DFT results

[transition-state theory with Eckart tunneling on PW6B95-D3(BJ)//ωB97X-D3(BJ)] the gas-phase ligand exchange HfF4 + SiH(CH3)3 → HfHF3 + SiF(CH3)3 (remark: not checked against measurements): log10 of the rate constant in cm³ molecule⁻¹ s⁻¹ (100 °C, high-pressure limit) = -24.6, log10 of the rate constant in cm³ molecule⁻¹ s⁻¹ (200 °C, high-pressure limit) = -22.5, log10 of the rate constant in cm³ molecule⁻¹ s⁻¹ (300 °C, high-pressure limit) = -21.0, log10 of the rate constant in cm³ molecule⁻¹ s⁻¹ (400 °C, high-pressure limit) = -20.0
[transition-state theory with Eckart tunneling on PW6B95-D3(BJ)//ωB97X-D3(BJ)] gas-phase abstraction from Nb(CH₃O)₅ by atomic oxygen to form Nb(CH₃O)₄(HCHO) and OH (remark: not checked against measurements; overstated, as the saddle lies below the reactants): log10 of the rate constant in cm³ molecule⁻¹ s⁻¹ (100 °C, high-pressure limit) = -9.3, log10 of the rate constant in cm³ molecule⁻¹ s⁻¹ (200 °C, high-pressure limit) = -9.3, log10 of the rate constant in cm³ molecule⁻¹ s⁻¹ (300 °C, high-pressure limit) = -9.6, log10 of the rate constant in cm³ molecule⁻¹ s⁻¹ (400 °C, high-pressure limit) = -9.9
[transition-state theory with Eckart tunneling on r2SCAN-D4//ωB97X-D3(BJ)] gas-phase ligand exchange Ir(acac)3 + BH3 → IrH(acac)2 + BH2OC(CH3)(CHC(CH3)(O)), acac: acetylacetonate (remark: not checked against measurements): log10 of the rate constant in cm³ molecule⁻¹ s⁻¹ (100 °C, high-pressure limit) = -16.2, log10 of the rate constant in cm³ molecule⁻¹ s⁻¹ (200 °C, high-pressure limit) = -15.5, log10 of the rate constant in cm³ molecule⁻¹ s⁻¹ (300 °C, high-pressure limit) = -15.1, log10 of the rate constant in cm³ molecule⁻¹ s⁻¹ (400 °C, high-pressure limit) = -14.8
[transition-state theory with Eckart tunneling on PBE0-D3(BJ)//ωB97X-D3(BJ)] gas-phase protolysis Rh(EtCp)(chd) + PH3 → Rh(PH2)(chd) + EtCpH, EtCpH: 1-ethylcyclopentadiene, chd: 1,3-cyclohexadiene (remark: the same calculation in ωB97M-V missed its lab check on rates): log10 of the rate constant in cm³ molecule⁻¹ s⁻¹ (100 °C, high-pressure limit) = -29.7, log10 of the rate constant in cm³ molecule⁻¹ s⁻¹ (200 °C, high-pressure limit) = -25.0, log10 of the rate constant in cm³ molecule⁻¹ s⁻¹ (300 °C, high-pressure limit) = -22.7, log10 of the rate constant in cm³ molecule⁻¹ s⁻¹ (400 °C, high-pressure limit) = -21.3
[transition-state theory with Eckart tunneling on PW6B95-D3(BJ)//ωB97X-D3(BJ)] the gas-phase reaction Ru(C2H5)Cp(CO)2 + SiH3NHSiH3 → Ru(N(SiH3)2)Cp(CO)2 + C2H6, second reactant: a molecular model of an imide bridge; surface modeled: silicon nitride (remark: not checked against measurements; one step's saddle wasn't found in DFT): log10 of the rate constant in cm³ molecule⁻¹ s⁻¹ (100 °C, high-pressure limit) = -42.3, log10 of the rate constant in cm³ molecule⁻¹ s⁻¹ (200 °C, high-pressure limit) = -36.7, log10 of the rate constant in cm³ molecule⁻¹ s⁻¹ (300 °C, high-pressure limit) = -33.0, log10 of the rate constant in cm³ molecule⁻¹ s⁻¹ (400 °C, high-pressure limit) = -30.4
[transition-state theory with Eckart tunneling on PBE0-D3(BJ)//ωB97X-D3(BJ)] gas-phase protolysis Pt(MeCp)(CH3)3 + CH3CH2OH → Pt(CH3CH2O)(MeCp)(CH3)2 + CH4 (remark: the same calculation in ωB97M-V missed its lab check on rates): log10 of the rate constant in cm³ molecule⁻¹ s⁻¹ (100 °C, high-pressure limit) = -37.7, log10 of the rate constant in cm³ molecule⁻¹ s⁻¹ (200 °C, high-pressure limit) = -33.1, log10 of the rate constant in cm³ molecule⁻¹ s⁻¹ (300 °C, high-pressure limit) = -29.9, log10 of the rate constant in cm³ molecule⁻¹ s⁻¹ (400 °C, high-pressure limit) = -27.7